Calculated properties

| Compound | Symmetry | Case | Functional | Remark | Result |
|---|---|---|---|---|---|
| Ti2HfCN2 | I4/mmm | -1.5% uniaxial strain along [001] | MACE-MPA-0 (machine-learned potential) | - | mean atomic volume 10.5 A^3/atom |
| TeMoO6 | Pm | - | rVV10 | doubtful | DOS near EF (about ±0.2 eV) 0.157 states/eV per atom |